1. AsCd2F [P-6m2]: DFT-PBE volume 23.7 Å³ per atom
2. Rb6V2O7 [P21/c]: DFT (r2SCAN) largest spin moment on one atom 0.870 μB
3. TlInBi2 [P4/mmm]: PET-MAD-S 1.6 (machine-learned potential) (remark: without LO-TO splitting) highest zone-center phonon 81 cm⁻¹
4. GeNi2SiYb [I4mm], applied [100]–[001] shear of +4.5%: DFT (r2SCAN) density of states within about 0.2 eV of the Fermi level 0.580 states/eV per atom
5. CuAu-I Ga0.5Al0.5As, under uniaxial strain of +1% in the [001] direction: GFN1-xTB (tight binding) (remark: without LO-TO splitting) highest zone-center phonon 328 cm⁻¹
6. ordered Sc0.5Ga0.5N [P-4m2]: DFT (LDA) (remark: without LO-TO splitting) highest zone-center phonon 656 cm⁻¹
7. Ag [R-3m], +3% uniaxial strain along [1-100], other dimensions held: SCC-DFTB (tight binding) density of states within about 0.2 eV of the Fermi level 0.352 states/eV per atom, mean Fermi velocity 11.09 10⁵ m/s, energy relative to the unstrained cell 6.975 meV/atom, uniaxial stress, positive in tension 3.550 GPa
8. FeGaNiPt [F-43m]: MACE-MPA-0 (machine-learned potential) lowest optical phonon at the zone centre (negative if imaginary) 107.3 cm⁻¹